HfVSi2Ge2 [#22] by DFT-PBE (remark: doubtful: it includes the strain energy of another functional's geometry) => energy of mixing ΔE_mix (reference states: VSiGe and HfSiGe, both in space group F222) 54.29 meV per atom